DFT results

formula & symmetry & theory & result \\
\hline
Bi₂SeO₆ & No. 68 & LDA & calculated bandgap 2.01 eV \\
Y₄Ga₂O & No. 11 & r2SCAN & near-Fermi-level density of states (DOS, window half-width ≈ 0.4 eV) 0.506 states/eV per atom \\